- fcc Cu symmetric tilt Σ5 (310)/[001] GB with Pd solute, 0.81 nm² per solute atom: DFT (r2SCAN) (remark: not checked against measurements) FS segregation energy with the solute staying at the site exposed by cleavage, substitutional site in bulk Cu as zero (negative = bound) -0.08 eV